First-principles data

Q: What does DLPNO-CCSD(T)/CBS//B3LYP-D4 plus ωB97M-V/SMD solvation give for the cleavage of the Si–Ge bond by HF in water for the Si(GeH3)(OH)2-GeH3 cluster model of SiGe (3 further explicit waters, etchant at 1 mol/L, associative path) (remark: this method missed its lab check; ωB97M-V's barriers for Ge and SiGe are far above those from measured etch rates)?
A: The Gibbs free energy barrier at 25 °C (largest rise from the reactants or any preceding minimum) is 69.4 kJ mol⁻¹ and the log10 of the Eyring rate constant per bond (s⁻¹) at 25 °C and 1 M etchant is 0.6.

Task: estimate the r²SCAN+rVV10 result for a B atom (in B2H5; bonded to 4 H and B) of reacted B2H6 (split into B2H5 (on Ni and Si) and H (on Si)) on bare (010) surface of NiSi (space group Pnma, b < a and b < c) (coverage 0.89 per nm²) (remark: the thin slab distorts; the surface is metastable, as it has a lower form; other products may be lower).
Answer: minimum bond distance r_min(B–H) 1.19 angstrom, largest bonded B–H distance 1.32 angstrom, r(B-B) 1.75 angstrom and perpendicular height above the outermost heavy atom of the adsorbate-free substrate 3.5 angstrom

Q: What does r2SCAN give for the V_Al–P complex in ruthenium monoaluminide (RuAl) in Pm-3m (P next to 8 Ru and 6 Al, including the vacancy's formation, P taken from PH3 with release of H2, removed Al referred to the pure element) (remark: not checked against measurements)?
A: The solution energy without ZPE correction is -0.14 eV and the ZPE-corrected solution energy is -0.33 eV.

Task: estimate the LC-ωPBE-D3(BJ)/SMD//B3LYP-D4 result for the silicon nitride wet-etch step in which water, aided by H3PO4, cleaves the Si-N bond of the model cluster Si(NHSiH3)2(OH)-NHSiH3 in aqueous solution (3 further explicit waters, etchant at 1 mol/L, associative path) (remark: this method missed its lab check).
Answer: relative free energy ΔG of the adduct INT3 at 25 °C with the separated reactants as reference 20.8 kJ mol⁻¹, G_rel of the 4th TS (2 hydrogen transfers, 25 °C, zero at separated reactants) 20.6 kJ mol⁻¹, free energy ΔG of the fourth reaction intermediate referenced to infinitely separated reactants (adduct, 25 °C) 12.1 kJ mol⁻¹, relative Gibbs energy of intermediate 5 (adduct, 25 °C, separated reactants = 0) 1.8 kJ mol⁻¹, ΔG(isolated reactants → TS6) at 25 °C with the Si-N bond breaking in TS6 26.5 kJ mol⁻¹ and free energy of the product complex with respect to the isolated reactants at 25 °C -17.9 kJ mol⁻¹

Task: estimate the RPBE on rescaled r²SCAN geometries result for a free-standing 0.91 nm thick (110) film of MoSi2 in I4/mmm (4 atomic layers) (remark: not checked against measurements).
Answer: energy ΔE above the bulk crystalline phase (T = 0 K) 0.377 eV atom⁻¹ and excess energy per unit nominal surface area at 0 K 2.01 J m-2

Task: estimate the rev-vdW-DF2 result for a vacant Se site in a free-standing single puckered layer of SnSe (remark: one charge is never the lowest in HSE06 (negative U); an unsure charge correction; such values missed their lab check).
Answer: charge-state transition level (1-/2-) referenced to the VBM 1.08 eV, charge-state transition level (1-/2-) under the CBM -0.07 eV and CTL (-1/-2) w.r.t. vacuum -3.45 eV

Q: What does r²SCAN on HSE06 geometries give for the Si–O complex (Si_{Ga}–O_{i}) in beta-gallium sesquioxide (charge 0, spin 1/2, on the Ga site with 4 O at a mean 1.84 Å, about C1 symmetry, nucleus: Ga with 6 O at 1.93 to 2.10 Å, 2.49 Å from the atom with the most spin) (remark: this charge is never the stable one)?
A: The ⁶⁹Ga quadrupole coupling constant is 20.5 MHz and the local spin population from Voronoi analysis is -0.006 electrons.

Q: What does LDA give for polar orthorhombic (Pca21) ZrO2 with Lu on 12.5% of the cation sites and Nb on 12.5% of the cation sites (stress-free, one quasi-random Zr24Lu4Nb4O64 cell, single domain, axis 1 the long one and 3 along the polarization as counted from fluorite) (remark: not checked against measurements)?
A: The e33 is -1.78 C m⁻², the e31 is -1.47 C m⁻², the e32 is -1.71 C m⁻², the e15 is -0.23 C m⁻² and the e24 is 0.83 C m⁻².

Q: What does HSE06 give for the vacancy–O complex (V_{Si}–O_{i}) in beta-trisilicon tetranitride in P63/m (charge -3, spin 1/2, about Cs symmetry, nucleus: N with 2 Si at 1.61 to 1.62 Å, 3.65 Å from the atom with the most spin)?
A: The ¹⁴N isotropic hyperfine coupling constant is 5.72 MHz, the ¹⁴N anisotropic hyperfine constant b (A∥ = a + 2b) is 0.90 MHz, the e²Qq/h (¹⁴N) is 1.16 MHz, the EFG asymmetry (V_xx − V_yy)/V_zz is 0.11, the local spin population from Voronoi analysis is 0.017 electrons and the N_s↑ − N_s↓ in the atom's PAW sphere is 0.002 electrons.

Q: What does rev-vdW-DF2 give for CH3C(a) → CH2C(a) + H(a) on RhAl(110)-Al/Rh (remark: not checked against measurements)?
A: The reaction energy E_rxn, non-interacting separate adsorbates is -0.04 eV.

Task: estimate the r²SCAN+rVV10 result for monoclinic P21/c HfO2 with 6.25% cation-site Al doping and 1.56% of O sites vacant for charge compensation (clamped to the polar phase's (001) plane at +1% biaxial strain, in its own lowest orientation, one quasi-random Hf30Al2O63 cell).
Answer: volume per cation 33.73 Å3 and in-plane film stress, averaged over the two in-plane directions (tensile > 0) -3.7 GPa

Task: estimate the optB88-vdW//rev-vdW-DF2 result for RuO3* → RuO2* + O* on Ru(0001) precovered with 15.7 Si/nm² (1.02 nm² cell) (remark: this method puts whole depositions too far uphill; the surface itself rearranges; an adsorbed state may be short-lived; the layer is metastable).
Answer: reaction energy E_rxn, non-interacting separate adsorbates -0.87 eV

Q: What does HSE06-D3(BJ)//r²SCAN+rVV10 with a CCSD(T) cluster correction give for the etch step (*O)3Si(CH3) + HF(g) + H2O(g) → (*O)2SiF(CH3) + *OH + H2O(g) (HF breaking the Si-O back bond, with H2O as the proton's relay) on amorphous SiO2 with 4.1 Si-CH3 per nm² (at the Si that starts bonded to O at 1.61, O at 1.64, O at 1.66 and C at 1.84 Å, whose 1.66 Å bond breaks, 1.45 nm² cell) (remark: not checked against measurements; one patch of a glass that a learned potential made; one site of one small amorphous model)?
A: The E_coads (both molecules before reaction, negative when bound) is -0.98 eV.

Q: What does PBEsol give for Hg2AsF6 in C2/m (r2SCAN structure, axes a < c < b) (remark: without dispersion, so weakly bound layers or chains may lie too far apart)?
A: The ρλ product (constant mean free path, from the direction-averaged conductivity) is 55.3 ×10⁻¹⁶ Ω m².

Q: What does PBE0-D3(BJ) give for the gas-phase reaction AgCl(OH2) → AgCl + H2O?
A: The reactant Ag-O distance to the leaving group is 2.218 angstrom, the Wiberg-Mayer bond order to the leaving group (total) is 0.18, the relaxed stretching force constant of the bond being broken is 75 N/m, the net Bader charge on the leaving group in the reactant is 0.08 e and the ΔE_elec for dissociation into unrelaxed fragments is 78 kJ mol⁻¹.

Task: estimate the r2SCAN result for B2 IrLu in Pm-3m (r2SCAN structure).
Answer: average carrier speed at the Fermi level 6.46 ×10⁵ m/s

Task: estimate the one-shot HSE06 on r²SCAN+rVV10 orbitals and geometries result for a freestanding ZrO2 membrane with (011) faces and 8 cation layers, derived from the polar oIII polymorph (Pca2_1) (polar axis c, with 1 × (O added as a peroxide) on each face per 38 Å² cell, faces named by its polarization as cut) (remark: not checked against measurements; the film left that phase as it relaxed, and what it became depends on the search).
Answer: surface excess energy per unit area relative to the parent crystal and gaseous O2 at 0 K, averaged over both sides 1.291 J m-2 and relative energy ΔE taking the bulk m-phase (P21/c) and isolated O2 at 0 K as zero 443.5 meV per cation

Task: estimate the optB88-vdW on rev-vdW-DF2 geometries result for an ordered monolayer of the phosphonic acid C18H39O3P (R-PO(OH)2 → RPO3* + H2, R = octadecyl) on bare Cu(100) (3.94 molecules per nm², 1 per cell) (remark: this kind of calculation missed its lab check; such changes were mostly too negative; noisy by about 0.05 eV).
Answer: ΔWF upon coating -0.02 eV

Q: What does r²SCAN+rVV10 give for a 4-atom In cluster on bare α-Al2O3(0001) (lowest flat-lying form) (remark: the flat form isn't level)?
A: The minimum intra-cluster In-In bond length is 2.98 angstrom, the shortest interatomic distance to O in the surface is 2.26 angstrom, the Σq_Bader over the cluster atoms is 0.90 e, the total Hirshfeld spin moment of the cluster is 0.0 μB and the adhesion energy from a single-point free-cluster reference at the supported geometry (positive if bound) is 4.32 eV.

Q: What does B2GP-PLYP-D3(BJ)//ωB97X-D3(BJ) give for gaseous c-C4HF7 (name: heptafluorocyclobutane) (remark: not checked against measurements)?
A: The adiabatic ionization energy (rearranged cation) is 11.08 eV, the adiabatic electron affinity (anion strongly elongated) is 0.35 eV and the VDE (anion optimizes to a highly stretched structure) is 3.04 eV.

Q: What does r²SCAN ΔSCF give for O on As's site next to Si on Ga's site in zinc-blende GaAs in F-43m (charge 0, atom: Si with 1 O at 1.62 Å and 3 As at 2.37 to 2.51 Å, part of the defect) (remark: such values missed their lab check; one k-point can split like atoms by about 0.3 eV; the frozen core may make Si's shifts 10 to 20% too large)?
A: The Si 2p BE shift referenced to the silicon-on-gallium defect with charge +1 is 0.03 eV, the initial-state component of the Si 2p XPS chemical shift, referenced to silicon substituting for gallium in the +1 charge state is -0.27 eV and the core-hole screening contribution to the Si 2p binding-energy shift with respect to substitutional Si_Ga with charge +1 is 0.30 eV.

Q: What does B3LYP-D4/C-PCM give for the aqueous cleavage of the Si-O bond of Si(OCH3)2(CH=CH2)-OCH3 by OH⁻ (3 further explicit waters, etchant at 1 mol/L, associative path) (remark: this method missed its lab check)?
A: The ΔG at 25 °C from the lower to the upper of the two points defining the ωB97M-V barrier is 74.1 kJ mol⁻¹.

Task: estimate the r²SCAN+rVV10 result for aminated monoclinic HfO2(001) (3.8 bridging NH2/nm², 3.8 bridging OH/nm²) after adsorption of 3.8 HCl/nm² (1.05 nm² cell) (remark: a rebuilt layer, which a real surface needn't reach; the starting surface has a lower form).
Answer: mean net atomic charge (Bader) before modification, surface Hf that gains 1 added Cl neighbours 2.68 e, average Bader charge on surface Hf atoms with 1 added Cl, after surface modification 2.68 e, mean length of the intact back bonds to N, O before the modification (surface Hf bonded to 1 Cl of the added atoms) 2.130 Å and mean length of the intact back bonds to N, O after the modification (surface Hf bonded to 1 Cl of the added atoms) 2.131 Å

Task: estimate the r2SCAN result for an In atom (neighbours O at 2.04, 2.06, 2.18, 2.29 and 2.56 Å; nearest metal Zn at 3.03 Å; 2.84 Å from the defect) at an O vacancy holding one H (charge 0; as H on metal; the missing O was bonded to 3 In and 1 Ga; nearest metals Ga at 1.9 Å, In at 2.3 Å, In at 2.5 Å, In at 2.8 Å and In at 2.9 Å) in amorphous InGaZnO4 of low density (5.53 g/cm³) (remark: not checked against measurements; a learned potential made the glass; this method's Ga and In couplings were 30 to 70% too small in two measured radicals; the isotropic part lacks core polarization; this form is never the stable one in HSE06).
Answer: A_iso(¹¹⁵In) 48.7 MHz, ¹¹⁵In A-tensor principal value (smallest by absolute value) 38.5 MHz, middle eigenvalue of the In-115 hyperfine matrix (ordered by magnitude) 41.6 MHz and largest-magnitude principal value of the ¹¹⁵In hyperfine tensor 65.9 MHz

Task: estimate the binary-encounter-Bethe (BEB) theory on Hartree-Fock orbitals with an ωB97M-V threshold result for gaseous C2F (name: fluoroethynyl radical) (remark: not checked against measurements).
Answer: total ionization cross section at an incident electron energy of 12 eV 0.0270 Å², total ionization cross section at an incident electron energy of 15 eV 0.445 Å², total ionization cross section at an incident electron energy of 20 eV 1.23 Å², total ionization cross section at an incident electron energy of 30 eV 2.44 Å², total ionization cross section at an incident electron energy of 50 eV 3.71 Å² and total ionization cross section at an incident electron energy of 70 eV 4.12 Å²

Task: estimate the scalar-relativistic Hartree-Fock result for the isolated neutral Fe–Tc diatomic system (lowest electronic state found, relative to the separate atoms) (remark: not checked against measurements).
Answer: interaction potential at an internuclear distance of 0.6 Å 995.0 eV, interaction potential at an internuclear distance of 0.7 Å 535.6 eV, interaction potential at an internuclear distance of 0.8 Å 299.7 eV, interaction potential at an internuclear distance of 0.9 Å 175.6 eV, interaction potential at an internuclear distance of 1 Å 106.3 eV and interaction potential at an internuclear distance of 1.1 Å 66.08 eV

Task: estimate the HSE06 result for Rh incorporated on the Si sublattice (Rh_{Si}) in 4H-carborundum (on the hexagonal site of Si, net spin 2 μB at charge -1 and 3 μB at charge -2).
Answer: ΔQ (-1/-2) 0.65 amu^½ Å and peak atomic displacement for the -1/-2 charge-state pair 0.08 angstrom

Q: What does optB88-vdW//rev-vdW-DF2 give for the reaction Ir(hfac)* → Ir(CF3C(O)CC(CF3)O)* + H* on Ir(211) (hfac: hexafluoroacetylacetonate) (remark: this method puts whole depositions too far uphill)?
A: The reaction energy E_rxn, non-interacting separate adsorbates is -0.21 eV.

Task: estimate the HSE06 on r²SCAN geometries result for an O atom (bonded to 3 In and 1 Zn; 3.91 Å from the defect) at interstitial H (charge -1; as a hydroxyl; nearest metals Zn at 2.5 Å, In at 2.8 Å, In at 2.8 Å, Ga at 3.0 Å and Ga at 3.1 Å) in amorphous phase of In-Ga-Zn-O with 4:1:1 cation stoichiometry (remark: such values missed their lab check; a learned potential made the glass; it may ionize in a larger cell; metals trap two of the electrons, and in HSE06 such forms are almost never as stable as charge +1).
Answer: ¹⁷O quadrupolar coupling constant C_Q -2.17 MHz

Task: estimate the rev-vdW-DF2 result for the reaction HfI* + H* → Hf* + HI* on Si-terminated HfSi(210) (axes b < c < a) (remark: this method missed its lab check; only an estimate, as no saddle converged).
Answer: E_act vs. separately adsorbed reactants 2.65 eV

Task: estimate the PBEsol ΔSCF on r²SCAN geometries result for an O atom (bonded to 2 Ti at 1.90 to 2.03 Å and 1 Zr at 2.11 Å; 1.8 Å into the amorphous ZrO2 from the electrode's outer plane) in a stack of amorphous ZrO2 sandwiched between TiN(001) electrodes with 5.2 additional O atoms/nm² (remark: atoms' shifts narrowly missed their lab check; one small model of the interface; the oxide's binding energies are probably too high).
Answer: Fermi-level-referenced O 1s binding energy (calibrated with one measured line) 529.70 eV

Q: What does HSE06 (relaxed in HSE06) give for oxygen vacancy in amorphous Ga–Zn–O (Ga:Zn = 1:1) (mean over samples) (remark: a learned potential made the glass; not checked against measurements)?
A: The long-range migration barrier from the lowest-energy site, charge state +2 is 1.84 eV.